C5SiN8 in I-4, No. 82 by PET-OMat-S (machine-learned potential) → elastic constant C44 170.6 GPa, Poisson's ratio from the Hill-averaged bulk and shear moduli 0.226, H_V (empirical estimate) 17.67 GPa, longitudinal wave velocity of the polycrystalline aggregate 10.26 km s⁻¹, transverse sound velocity v_t of the polycrystalline aggregate 6.108 km s⁻¹, θ_D from elastic constants 1025 K
SrCaSn2O6 in I-42m, No. 121 by DFT-PBEsol (remark: doubtful) → hole effective mass (harmonic mean over directions) 1.553 m0
YLaSb2Te2 in P4mm, No. 99 by DFT-PBEsol (remark: doubtful) → density of states N(E) averaged over approximately E_F ± 0.2 eV 0.163 states/eV per atom
CuZnSe2 in R3m by PET-OMat-S (machine-learned potential) → average volume per atom 22.1 Å3/atom